DFT results

r²SCAN run on Ca2GdO3 in P-3m1, interstitial P finished: change of the cell's net moment with one P atom added = 0.04 μB
r²SCAN run on monoclinic Hf4Co2Cd5 in P2/m, P interstitial defect (P(i)) finished: change of the cell's net moment with one P atom added = 0.00 μB
r²SCAN run on orthorhombic Hf3GaC in Cmcm, P interstitial defect (P(i)) finished: change of the cell's net moment with one P atom added = 0.00 μB
r2SCAN+rVV10 run on orthorhombic CsSmSiS4 in P2_12_12_1, P interstitial defect (P(i)) (remark: 4f moments left out) finished: change of the cell's net moment with one P atom added = 1 μB
r²SCAN run on rhombohedral ScHf4N5 in R-3m, P interstitial defect (P(i)) finished: change of the cell's net moment with one P atom added = 0.00 μB
r²SCAN run on Ir3Si2 in P-3m1, interstitial P finished: change of the cell's net moment with one P atom added = 0.00 μB
GGA-PBEsol run on monoclinic Ni5B2 in C2/c, P interstitial defect (P(i)) finished: change of the cell's net moment with one P atom added = 0.00 μB
r²SCAN run on trigonal Zr3C2N in P-3m1, P interstitial defect (P(i)) finished: change of the cell's net moment with one P atom added = 0.00 μB